{"compound": "K2LiSb", "space_group": "R3m, No. 160", "method": "HSE06", "mean electron mass [electron masses]": 0.17}
{"compound": "CsHgF", "space_group": "P4/nmm, No. 129", "method": "PBEsol", "mean electron mass [electron masses]": 0.20}
{"compound": "LaGaOSeS", "space_group": "P21/m, No. 11", "method": "r²SCAN+D3(BJ)-ATM", "mean electron mass [electron masses]": 0.79}
{"compound": "Rb2CdO2", "space_group": "Ibam, No. 72", "method": "LDA", "mean electron mass [electron masses]": 0.31}